Calculated properties

According to HISS, Au₄Cr (space group I4/m) (remark: not the ground state) has a calculated band gap Eg of 0.0 eV.
At the SevenNet-l3i5+D3(BJ) (machine-learned potential) level, ZnCd₆Se₃Te₄ (space group R3m) shows a lowest zone-center optical phonon frequency (negative if imaginary) of 14.44 cm⁻¹.
According to SevenNet-0 (machine-learned potential), ordered Ba₀.₅Ca₀.₅As (space group P6̄m2) has a compression modulus of 37 GPa.
At the DFT-HSE06 level, Rh₂AuTi₃ (space group P4/mmm) (remark: doubtful; without LO-TO splitting) shows a maximum zone-center phonon frequency (no LO-TO splitting) of 315 cm⁻¹.